Computed values

formula	system	theory	remark	core-level In 3d5/2 binding energy (from the vacuum level of the adsorbate-free surface, calibrated to one measured line) [eV]
bare (111) surface of cubic bixbyite In₂O₃	surface In atom (bonded to 5 O, and to N of the adsorbate; 0.9 Å below the adsorbate-free surface's top heavy atom; one of 2 alike) beside intact adsorbed Hf(NEtMe)4, adsorption density 0.56 nm⁻²	r²SCAN ΔSCF on r²SCAN+rVV10 geometries	its lab check passed, but had no case like this; its calibration, in a metal, may not carry over	449.46